TiTm₂O₅ in #62, Co interstitial (Coᵢ) by the study of a defect in HSE06 (in r2SCAN's lattice) (remark: 4f levels left out) → donor level below the CBM (HSE06) 0.88 eV, acceptor transition level of the defect above the valence band maximum (HSE06) 5.02 eV, HSE06 depth of the defect's deepest level from the nearer band edge 2.50 eV
In₃Hg₂Ag₃Te₈ in #81, Ni interstitial (Niᵢ) by the study of a defect (r2SCAN+rVV10, against HSE06's band edges) → defect formation energy at mid-gap under the most favorable growth conditions 1.58 eV, formation energy of the interstitial with the Fermi level at midgap, referenced to the pure element 1.33 eV
Sn₁₅Cu₄₈Re in #42, spin polarization neglected by DFT-r2SCAN → heat of formation 0.1 eV/atom
aluminium tantalate in #13 by DFT-HSE06 → computed minimum direct energy gap 5.54 eV, computed E_gap with SO coupling 5.28 eV
wolframite-type FeVO4 in P2/c by r2SCAN+U → heat of formation -2.0 eV/atom [experimental value: FeVO4 (P-1): formation enthalpy -277.72 kcal/mol (298 K)]
PbCo₁₅C₁₆O₄₈ in #148 by r2SCAN+U → shear modulus of elasticity 55 GPa, Young's modulus 143 GPa
Mg5ZnN4 in Pmmn, interstitial Br by the study of a defect (r2SCAN, against HSE06's band edges, with one trapped carrier's self-interaction removed) → defect formation energy at mid-gap under the most favorable growth conditions 4.10 eV, formation energy of the interstitial with the Fermi level at midgap, referenced to the pure element 2.15 eV
La2IrO6 in P21/c by DFT-PBEsol → shear modulus of elasticity 38 GPa, Young's modulus 98 GPa
Ti₂ZrC₂ in #166, dilute Fe dopant by DFT-r2SCAN → ΔH_sol(Fe) 0.87 eV, Fe dissolution enthalpy under solute-saturated conditions 1.27 eV, volume change per Fe solute atom 4.5 Å^3
sulvanite NbCu₃Te₄ by HSE06 with spin-orbit coupling where it matters, averaged at 300 K, over all directions → direction-averaged hole mass from HSE06 0.46 mₑ
NiCs₂O₂ in #139, gap: HSE06, wavelength: 589, thickness: 500 by r2SCAN+U with independent particles and HSE06's gap, at 589 nm → n at 589 nm (for ħω < direct Eg) 1.80, refractive-index anisotropy Δn at 589 nm (when below the direct energy gap) 0.269
Zn6GeSi2Se12 in I-42m by DFT-r2SCAN → shear modulus of elasticity 24 GPa, Young's modulus 61 GPa